Calculated properties

Ni2PtAl3 (space group P3m1) (-1% biaxial strain in the (10-10) plane) was studied in EAM (force field), where its E_strain equals 1.496 meV per atom and its average of the two in-plane principal stresses (tension taken as positive) equals -1.693 GPa.
HfZr₂SiO₈ (space group Pmmn, No. 59) was studied in AM05, where its hole effective mass (harmonic mean over directions) equals 2.261 m0.